Computed values

formula & space group & functional & result \\
\hline
tetragonal ordered Hf0.25Ti0.75Mn & P4/mmm & r2SCAN + spin-orbit coupling & orbital moments (spins along c, Hf) -0.050 μB; orbital moments (spins along c, Mn) -0.015 μB; orbital moments (spins along a, Hf) -0.043 μB; orbital moments (spins along a, Mn) -0.005 μB \\
tetragonal GdLiCl4 & I4_1/a & r2SCAN + spin-orbit coupling & orbital moments (spins along c, Gd) 0.016 μB; orbital moments (spins along a, Gd) 0.016 μB \\
TiMn2Ga4 & I4/mmm & r2SCAN + spin-orbit coupling & orbital moments (spins along c, Ti) -0.020 μB; orbital moments (spins along c, Mn) 0.015 μB; orbital moments (spins along a, Ti) -0.019 μB; orbital moments (spins along a, Mn) 0.017 μB \\
orthorhombic Cr14WV & Cmmm & r2SCAN + spin-orbit coupling & orbital moments (spins along c, W) -0.027 μB; orbital moments (spins along a, W) -0.029 μB \\